Computed values

Calculations on the recoil ejection of ZnF from the surface of fluorinated wurtzite ZnO(0001), with 5.6 bridging F per nm² (6.233 eV outward normal kick, whole ZnF moiety with shared ligands, anchored by 3 Zn-O, 1 Zn-F and 2 F-Zn bonds, Zn 1.10 Å below the highest atom, 1.08 nm² cell, 0 K, 1 trajectory) with r2SCAN molecular dynamics (remark: may be off, as the trajectory didn't conserve energy well) yield an emission angle θ with respect to the surface normal as the ZnF$_{2}$ comes clear of 17 deg, a surface-parallel component of the ZnF$_{2}$ translational energy at escape of 0.03 eV, a rovibrational kinetic energy of ZnF$_{2}$ as it clears the surface of 0.46 eV, a kinetic energy in the slab upon escape of the ZnF$_{2}$ species of 0.69 eV and a maximum atomic displacement in the slab as the ZnF$_{2}$ clears the surface of 0.43 Å.
Calculations on the recoil ejection of Zr from the surface of fluorinated m-ZrO$_{2}$ (001) with bridging F at 7.5 per nm² (outward normal kick of 13.94 eV, Zr site with 4 Zr-O and 2 Zr-F bonds to the surface, 1.14 Å down from the uppermost atom, 1.07 nm² surface cell at 0 K, one trajectory) with r2SCAN molecular dynamics yield an emission angle θ with respect to the surface normal as the ZrF$_{2}$O comes clear of 28 deg, a surface-parallel component of the ZrF$_{2}$O translational energy at escape of 0.16 eV, a rovibrational kinetic energy of ZrF$_{2}$O as it clears the surface of 2.20 eV, a kinetic energy in the slab upon escape of the ZrF$_{2}$O species of 1.55 eV and a maximum atomic displacement in the slab as the ZrF$_{2}$O clears the surface of 0.97 Å.
Calculations on the recoil ejection of Al2Cl5 from the surface of hydroxylated α-Al2O3(0001), with 15.3 bridging OH per nm², then modified (OH replaced by Cl: 15.3 per nm²) (3.395 eV center-of-mass recoil of Al$_{2}$Cl$_{5}$ along the outward normal, with its Al atom 1.71 Å below the highest atom and 2 Al-Cl bonds to the substrate, cell area 1.37 nm², T = 0 K, one trajectory) with r2SCAN molecular dynamics yield an emission angle θ with respect to the surface normal as the Al$_{3}$Cl$_{9}$ comes clear of 49 deg, a surface-parallel component of the Al$_{3}$Cl$_{9}$ translational energy at escape of 0.42 eV, a rovibrational kinetic energy of Al$_{3}$Cl$_{9}$ as it clears the surface of 1.07 eV, a kinetic energy in the slab upon escape of the Al$_{3}$Cl$_{9}$ species of 0.63 eV and a maximum atomic displacement in the slab as the Al$_{3}$Cl$_{9}$ clears the surface of 2.15 Å.
Calculations on the recoil ejection of Ge from the surface of initially bare Ge(100), with buckled dimers (p(2×2)), then modified (added O: 0.8 per nm²) (kick along the outward normal to the Ge atom, which has 2 Ge-Ge and 1 Ge-O bonds to the surface and lies 0.07 Å below the highest atom, 1.28 nm² cell at 0 K, one trajectory after a recoil of 6.258 eV) with r2SCAN molecular dynamics yield an emission angle θ with respect to the surface normal as the GeO comes clear of 66 deg, a surface-parallel component of the GeO translational energy at escape of 1.30 eV, a rovibrational kinetic energy of GeO as it clears the surface of 0.21 eV, a kinetic energy in the slab upon escape of the GeO species of 0.28 eV and a maximum atomic displacement in the slab as the GeO clears the surface of 1.41 Å.